Calculated properties

* La2SnSe4 (C2/m): PET-OMAD-S (machine-learned potential) wavenumber of the lowest-lying optical phonon at the Brillouin zone centre (negative if imaginary) 35.95 cm-1
* ScAlN2 (C2/m), +1% uniaxial strain along [100]: r2SCAN ΔE vs. the undeformed cell 1.391 meV atom⁻¹, σ (uniaxial, tension positive) 4.738 GPa
* CsRbSn2Br6 (R32): evGW@r2SCAN calculated band gap 2.0 eV
* CdZn2HgSeTe3 (Cm): BEEF-vdW wavenumber of the lowest-lying optical phonon at the Brillouin zone centre (negative if imaginary) 20.37 cm-1
* ordered AlP0.6As0.4 (C2), lattice fixed to that of Ga5P3As2: AM05 calculated min. direct gap 1.795 eV
* BiN2F5 (Immm): HSE06+D3(BJ) V/N 18 Å^3/atom
* Sr2MgTeO6 (C2/m): PBEsol (remark: without LO-TO splitting) highest phonon wavenumber at q = 0 (without LO–TO splitting) 745 cm-1
* Ti3Pt3Ge2Si (I-4m2): LDA (VWN) calculated band gap 0.9 eV
* Cs2ZnTiTe4 (I-42m): r2SCAN+SOC calculated min. direct gap 1.496 eV
* Ca2CrO4 (I4/mmm): MVS magnetic moment per atom 0.3 μB/atom
* BaSr2Zn3O6 (C2), at 6 GPa: PBEsol (remark: without LO-TO splitting) highest phonon wavenumber at q = 0 (without LO–TO splitting) 681 cm-1
* In3P2Sb (P-4m2): PET-MAD-S 1.6+D3(BJ) (machine-learned potential) V/N 28 Å^3/atom
* Rb3VO4 (I-42m): LDA+U V/N 21 Å^3/atom
* BaCuSn (Imm2): r2SCAN+SOC (remark: doubtful: it includes the strain energy of another functional's geometry) formation energy per atom -0.4 eV atom⁻¹
* AlPTeSe3 (P1): r2SCAN wavenumber of the lowest-lying optical phonon at the Brillouin zone centre (negative if imaginary) 50.36 cm-1, mean electronic dielectric constant ε_∞ 6.501, zero-frequency electronic refractive index (directional average) 2.550
* PdIn (Pm-3m), uniaxial [110] strain of -1.6%: r2SCAN ρ_calc 10.58 g/cm^3, average distance from each atom to its closest neighbor 2.808 angstrom, minimum first-shell distance around In 2.808 angstrom, maximum distance from In to its first-shell neighbors 2.843 angstrom, mean strain normal to the load axis 0.619 %